3R-MoS2, gold interstitial by HSE06 + a hydrogenic model with r²SCAN's band mass (remark: a lower state may be missing; spin-orbit coupling matters here, and is left out; less sure for a partly filled d or f shell; this method missed its lab check) -> trap level E_t − E_v (+1/0) 1.22 eV, donor ionization energy (+1/0) 0.08 eV
diamond cubic Si (Fd-3m, cubic), bismuth–gold defect pair (Bi_Si–Au_Si), in its lowest form at each charge by DD-r²SCAN (remark: the spin is unsure) -> trap level E_t − E_v (+1/0) 0.26 eV, pressure coefficient of ε(+1/0) − E_V -3 meV/GPa, linear pressure coefficient of E_CBM − ε(+1/0) -14 meV/GPa